Crystal; Symmetry; Method; Harmonic mean of the directional hole effective masses [mₑ]
GeC5; P3m1; DFT-PBEsol; 0.467